Simulation summary

r²SCAN run on MgHg4SeTe4 (space group Imm2, #44), (010) slab, 6.8 Å slab finished: EA = 4.25 eV
r²SCAN run on KNaNbOF5 (space group P4/nmm, #129), (100) slab, 8.9 Å slab finished: EA = 3.76 eV
PET-MAD-S 1.6 (machine-learned potential) run on Cs4Na4Tl4Bi3Sb (space group R3m, #160) finished: Θ_D (elastic) = 109.0 K
HSEsol run on palladium tetrafluoride (PdF4) (space group I41md, #109) finished: calculated band gap = 3.00 eV
r2SCAN+D3(BJ) run on In7GaTe3Se5 (space group P3m1, #156), Te_In (q = 0) (site 2 of 7), 48-site supercell finished: total spin magnetic moment of the cell = 1 Bohr magnetons, highest spin moment of any atom = 0.358 Bohr magnetons
LDA run on MgYCu4 (space group F-43m, #216) finished: density of states within about 0.4 eV of the Fermi energy = 0.457 states/eV per atom
GGA-PBEsol run on CsCl-type RhIn (space group Pm-3m, #221), Pb_Rh, 1 of 16 replaced finished: density of states within about 0.4 eV of the Fermi energy = 0.520 states/eV per atom
LDA run on Ni5CuAl4 (space group P4/mmm, #123), (110) slab, 8.1 Å slab finished: electron work function = 4.89 eV
HSE run on Sr3CaAl4O10 (space group P1, #1) finished: mean interatomic distance between strontium and its 7 nearest neighbouring atoms = 2.559 angstrom
r²SCAN run on Ca2CuO3 (space group Immm), F substituting for O (next to 2 Cu), 1 in 15 (remark: doubtful: the average over energy may be far from the value at the Fermi level itself, and can even change the other way) finished: density of states within about 0.4 eV of the Fermi energy = 0.152 states/eV per atom
PBEsol+DMFT run on Cr3C2 (space group Cmcm), (110) surface, 5.3 Å film finished: calculated band gap = 0.00 eV; vs measured: bulk Cr3C2 (Pnma): band gap 0 eV (metallic, no gap)
r²SCAN run on Ag2CdSiSTe3 (space group P1, #1) finished: ΔH_f = -0.29 eV per atom
PET-OMat-S (machine-learned potential) run on ThPt2 (space group I4/mmm), (100) surface, 6.2 Å film finished: surface energy = 1.44 J m-2
GGA-PBEsol run on In5PAs2Sb2 (space group Imm2, #44), (100) slab, 4.4 Å slab finished: surface energy = 0.42 J m-2
r2SCANh run on SrBi2TiO6 (space group R3, #146) finished: calculated largest eigenvalue gap in the neighborhood of the Fermi level = 4.004 eV, calculated energy separation between the highest filled and lowest empty states = 4.004 eV
MS1 run on SnBiSe3 (space group P21/m, #11), (010) slab, 6.0 Å slab finished: density of states within about 0.2 eV of the Fermi energy = 0.343 states/eV per atom
SG4 run on Cu2Sb3 (space group R-3c, #167), (10-11) slab, 14.0 Å slab finished: density of states within about 0.2 eV of the Fermi energy = 0.428 states/eV per atom
HSE run on CoAuSn4 (space group R-3m, #166), (10-10) slab, 7.7 Å slab finished: calculated band gap = 0.00 eV
r2SCAN+SOC run on SnGe5 (space group Pmm2, #25), v_Sn (q = 0), 24-site supercell finished: density of states within about 0.4 eV of the Fermi energy = 0.217 states/eV per atom
rev-vdW-DF2 run on TiIr, (010) film, film thickness ca. 8 Å, Miller indices {110} in the underlying tetragonal lattice, Pt substitution at the outermost Ir positions finished: density of states within about 0.2 eV of the Fermi energy = 1.320 states/eV per atom
MGGAC run on NiAl12 (space group Im-3, #204), (001) slab, 11.2 Å slab (remark: doubtful) finished: density of states within about 0.2 eV of the Fermi energy = 0.355 states/eV per atom
SOGGA run on Ba6Zn6Ge3Sn2Si (space group P-62m, #189) (remark: doubtful: it includes the strain energy of another functional's geometry) finished: mixing energy relative to Ba2Zn2GeSn and Ba2Zn2GeSi in the P-6m2 structure = -3.348 meV/atom
HSE run on Ba2SrSi3O9 (space group R-3m, #166) finished: conduction-band effective mass = 0.41 m₀
r²SCAN run on Ta6Ru7 (space group R-3m), neutral Ta vacancy (16-fold site), 52-atom cell finished: density of states within about 0.4 eV of the Fermi energy = 1.059 states/eV per atom